Simulation summary

1. AuGdSi (P-6m2): r2SCAN shear modulus 50 GPa, Young's modulus 129 GPa
2. TlCaCl3 (Pm-3m): r2SCAN shear modulus 14 GPa, Young's modulus 35 GPa
3. P2S6Tl2 (Immm): r²SCAN+rVV10 shear modulus 12 GPa, Young's modulus 31 GPa
4. GdN5Pa4 (P4/nmm): r2SCAN shear modulus 102 GPa, Young's modulus 265 GPa
5. Al2O5Si (C2/c): r2SCAN shear modulus 156.3 GPa, Young's modulus 389 GPa [measured: Al2O5Si (sillimanite, Pnma): shear modulus 95.1 GPa (single crystal, Voigt average of single-crystal stiffnesses, Brillouin scattering), Young's modulus 235.9 GPa]
6. Li2CdGe (P-3m1): r2SCAN shear modulus 30 GPa, Young's modulus 72 GPa
7. CoGa2NiSc2 (Pmc2_1): PBE shear modulus 40.3 GPa, Young's modulus 108 GPa
8. GaIrLu (Pnma), spin-restricted: r2SCAN shear modulus 39 GPa, Young's modulus 106 GPa
9. Al3Ni2Tm (P6/mmm): PBE shear modulus 70.5 GPa, Young's modulus 176 GPa
10. BiK2Na (P6_3/mmc): r²SCAN+rVV10 shear modulus 9.9 GPa, Young's modulus 24.3 GPa
11. CuBe3 (P63/mmc): r2SCAN shear modulus 86 GPa, Young's modulus 215 GPa
12. AsAuBa (P6_3/mmc): r2SCAN shear modulus 34 GPa, Young's modulus 86 GPa
13. BBa2O6Ta (P2_1): r2SCAN shear modulus 42 GPa, Young's modulus 111 GPa
14. CuGa8Zr2 (P4/mmm): r2SCAN shear modulus 27.9 GPa, Young's modulus 77 GPa
15. Co2La3N3Si2 (I4/mmm): r2SCAN shear modulus 81 GPa, Young's modulus 207 GPa
16. BiMgNiO6Rb (P312): r²SCAN+rVV10 shear modulus 28 GPa, Young's modulus 72 GPa